Simulation summary

- HgZn₄S₃Se₂ (space group Imm2), (100) surface plane, 5.9 Å slab: HSE06 hybrid DFT ionization energy 6.27 eV
- LiCl (space group P42/mnm), (101) surface, 10.1 Å film: DFT (PBEsol) surface energy 0.25 J/m2
- LiSO₃F (space group C2/m), free-standing 2D crystal, 2 monolayers: rVV10 electron affinity 2.54 eV
- HfSn₃O₈ (space group Cm), neutral vacancy on the oxygen sublattice (VO) (site 8 of 8), 36-atom supercell: r2SCAN+rVV10 (remark: doubtful) computed widest gap near the Fermi level 1.585 eV
- Mo₃S₅Te, free-standing 2D crystal: r2SCAN-L (remark: doubtful) electron affinity 3.84 eV
- Bi₆SeS₅Te₃ (space group Cm): PBEsol0 (remark: doubtful: it includes the strain energy of another functional's geometry) energy of mixing from Bi2Se2Te and Bi2S2Te in the R-3m structure 0.334 meV/atom
- KLiTlSb (space group R3m), (11-20) surface, 9.4 Å film: DFT (PBEsol) surface energy 0.38 J/m2
- SrGeN₂ (space group P2₁/c), (001) surface plane, 5.2 Å slab: HSE12s+SOC computed band gap 2.35 eV
- Y2CoS2Te2O14 (space group P-1), Hf substituting for Y, 1 in 4: HSE12s computed gap between filled and empty levels 2.215 eV, net spin moment of the cell 5 μB, largest spin moment on one atom 2.736 μB
- BeZn3Se4 (space group R3m), (11-20) surface, 7.8 Å film: PET-OMat-S (machine-learned potential) surface energy 0.27 J/m2
- rutile-type NiF₂, copper on the nickel site (CuNi), substituted fraction x = 1/8: N12 net spin moment of the cell 0.999 μB, largest spin moment on one atom 1.578 μB
- Pt₃In₈Ga (space group Pm-3m), (111) surface plane, 11.1 Å slab: HSE06 hybrid DFT computed band gap 0.00 eV